Ba2Co7As24 (R-3) by DFT (LDA) → average volume per atom 17 Å^3/atom
AlNaCs2As2(010) (Ibam, No. 72) by band alignment in G0W0 (on r2SCAN's bands) → quasiparticle ionisation energy (IE) from G_0W_0 2.41 eV, G0W0 electron affinity -0.13 eV
AlScTe (P4/nmm, No. 129) by DFT (r2SCAN) → average volume per atom 23 Å^3/atom
SiS2 (P21/c, No. 14) by hybrid DFT (HSE06) → theoretical Eg (direct) 4.35 eV